First-principles data

Crystal & Symmetry & Theory & Result \\
\hline
rhombohedral C$_{18}$H$_{48}$GeSi$_{4}$ & No. 146 & r2SCAN+rVV10 & mean Bader basin volume (Ge) 25.7 Å³; mean Bader basin volume (Si) 7.9 Å³; mean Bader basin volume (C) 12.0 Å³; mean Bader basin volume (H) 7.1 Å³ \\
BaAu2GeS4 & C2221 & r2SCAN & mean Bader basin volume (Ba) 28.0 Å³; mean Bader basin volume (Au) 25.6 Å³; mean Bader basin volume (Ge) 13.0 Å³; mean Bader basin volume (S) 26.8 Å³ \\
C2H4Cl2HgN4 & P21/c & r2SCAN+rVV10 & mean Bader basin volume (Hg) 21.5 Å³; mean Bader basin volume (C) 8.8 Å³; mean Bader basin volume (N) 13.8 Å³; mean Bader basin volume (H) 5.2 Å³; mean Bader basin volume (Cl) 30.2 Å³ \\
monoclinic La$_{3}$Pd$_{2}$Al$_{4}$ & No. 12 & r2SCAN & mean Bader basin volume (La) 23.0 Å³; mean Bader basin volume (Pd) 28.9 Å³; mean Bader basin volume (Al) 21.1 Å³ \\
monoclinic VNi$_{6}$Rh$_{2}$ & No. 12 & r2SCAN & mean Bader basin volume (V) 8.8 Å³; mean Bader basin volume (Ni) 10.9 Å³; mean Bader basin volume (Rh) 14.9 Å³ \\
ZrNi6In & P4/mmm & r2SCAN & mean Bader basin volume (Zr) 11.9 Å³; mean Bader basin volume (Ni) 12.6 Å³; mean Bader basin volume (In) 14.1 Å³ \\
monoclinic Ag$_{2}$HgTcF$_{8}$ & No. 10 & r2SCAN & mean Bader basin volume (Ag) 19.9 Å³; mean Bader basin volume (Hg) 21.8 Å³; mean Bader basin volume (Tc) 10.5 Å³; mean Bader basin volume (F) 14.6 Å³ \\
orthorhombic Eu$_{2}$AgSi$_{3}$ & No. 70 & r2SCAN & mean Bader basin volume (Eu) 20.3 Å³; mean Bader basin volume (Ag) 23.8 Å³; mean Bader basin volume (Si) 23.0 Å³ \\
NaLuS2 & R-3m & r2SCAN & mean Bader basin volume (Na) 9.2 Å³; mean Bader basin volume (Lu) 13.7 Å³; mean Bader basin volume (S) 31.8 Å³ \\
monoclinic Rb$_{3}$Nd$_{2}$TbTe$_{6}$ & No. 12 & r2SCAN+rVV10 & mean Bader basin volume (Rb) 29.8 Å³; mean Bader basin volume (Nd) 21.6 Å³; mean Bader basin volume (Tb) 18.7 Å³; mean Bader basin volume (Te) 51.2 Å³ \\
ZrSb & Cmcm & r2SCAN & mean Bader basin volume (Zr) 17.3 Å³; mean Bader basin volume (Sb) 30.2 Å³ \\
tetragonal Ta$_{6}$Mo & No. 139 & r2SCAN & mean Bader basin volume (Ta) 17.6 Å³; mean Bader basin volume (Mo) 18.1 Å³ \\